Simulation summary

compound	case	functional	remark	result
splitting of Mo(CH3)Cl* into co-products MoCl* and CH3* on the (110) face of molybdenum	-	r²SCAN+rVV10//rev-vdW-DF2	the same calculation in rev-vdW-DF2 missed its lab check	activation energy from the adsorbed reactant 0.77 eV
the reaction Mo(NH)Br* → Mo(NH)* + Br* on Mo/N-terminated β-Mo2N(001)	-	RPBE//rev-vdW-DF2	the saddle has no imaginary mode on a rigid slab; the program warned about an electronic state	activation energy from the adsorbed reactant 0.84 eV
elementary step chain-C6* → CCCC* + C2* over Rh(111)	chain-C6: a chain of bare carbon atoms	rev-vdW-DF2	this method missed its lab check	activation energy from the adsorbed reactant 1.64 eV
*SiHCl → *SiH + *Cl over Ru(0001)	-	r²SCAN+rVV10//rev-vdW-DF2	the same calculation in rev-vdW-DF2 missed its lab check; the barrier may be far too high, as the path may not begin at the reactant's lowest pose	activation energy from the adsorbed reactant 0.36 eV
the reaction (CH3)3CN* → CH3C(CH2)(CH3)N* + H* on Si-terminated hexagonal MoSi2(10-11)	-	r²SCAN+rVV10//rev-vdW-DF2	the same calculation in rev-vdW-DF2 missed its lab check; the surface itself rearranges	activation energy from the adsorbed reactant 1.76 eV
elementary step N2* → 2N* on Ir(111) in the presence of 7.8 NH* per nm²	1.03 nm² cell	optB88-vdW//rev-vdW-DF2	the same calculation in rev-vdW-DF2 missed its lab check on clean surfaces' barriers; the layer rearranges into a higher form than its reference, and a lower one may exist	activation energy from the adsorbed reactant 3.63 eV; reverse activation energy relative to the separately adsorbed products 1.85 eV; apparent activation barrier, referenced to the gas-phase reactant 3.22 eV; difference in gas-referenced transition-state energy between the covered and clean surfaces (covered − clean) 1.28 eV
cleavage of surface-bound TiCl into adsorbed Ti and Cl atoms on the Al-terminated (110) facet of γ-TiAl	-	r²SCAN+rVV10//rev-vdW-DF2	the same calculation in rev-vdW-DF2 missed its lab check; the energy of spin polarization is rev-vdW-DF2's; the slab's lower magnetic state isn't used	activation energy from the adsorbed reactant 1.10 eV
reaction N2* → 2 N* on Si-terminated C49-TiSi2(021) (axes a < c < b)	-	optB88-vdW//rev-vdW-DF2	the same calculation in rev-vdW-DF2 missed its lab check	activation energy from the adsorbed reactant 0.08 eV; apparent activation barrier, referenced to the gas-phase reactant -0.26 eV
reaction Cu(dmap)2* → Cu(dmap)* + dmap* on Cu(111)	dmap: 1-dimethylamino-2-propoxide	rev-vdW-DF2	this method missed its lab check; the saddle has no imaginary mode on a rigid slab	activation energy from the adsorbed reactant 0.26 eV; apparent activation barrier, referenced to the gas-phase reactant -1.99 eV
splitting of adsorbed CH2CCH into adsorbed CHCCH and one hydrogen adatom on the nitrogen-terminated (10-11) plane of epsilon-phase TaN	-	RPBE//rev-vdW-DF2	-	activation energy from the adsorbed reactant 1.72 eV
Cl atom transfer from adsorbed Al(CH3)2Cl to the Al-terminated Al3Ti(110) surface, leaving Al(CH3)2*	-	RPBE//rev-vdW-DF2	an adsorbate has partly split; only an estimate, as no saddle converged; the top lies below the separated reactants or products	activation energy from the adsorbed reactant -0.07 eV
the reaction Ni(iPr-amd)2* → Ni(CH3CH(CH3)NC(CH3)NC(CH3)CH3)(iPr-amd)* + H* on Ni-terminated δ-Ni2Si(100) (axes b < a < c)	iPr-amd: N,N'-diisopropylacetamidinate	r²SCAN+rVV10//rev-vdW-DF2	the same calculation in rev-vdW-DF2 missed its lab check; the barrier may be too low, as DFT didn't follow the whole path	activation energy from the adsorbed reactant 0.92 eV; apparent activation barrier, referenced to the gas-phase reactant -2.71 eV